r²SCAN+SOC run on cubic Ir7Zr (Fm-3m, #225), neutral V_Ir (next to 12 Ir), 32-atom cell, Ir-rich (remark: doubtful) finished: defect formation energy = 2.55 eV
r2SCAN run on tetragonal SnCdPb2Te4 (P4mm, #99), neutral Sn_Pb (site 2 of 2), 32-atom cell, from the pure elements finished: defect formation energy = 0.45 eV
TM run on monoclinic TiS2I2 (C2/m, #12), neutral V_S (site 1 of 2), 30-atom cell, from the pure elements (remark: doubtful: it includes the strain energy of another functional's geometry) finished: defect formation energy = 0.47 eV
SevenNet-l3i5+D3(BJ) (machine-learned potential) run on trigonal ordered Hf0.8Ti0.2S0.8Se1.2 (P3m1, #156), neutral V_Hf (site 3 of 4), 45-atom cell, from the pure elements finished: defect formation energy = 7.30 eV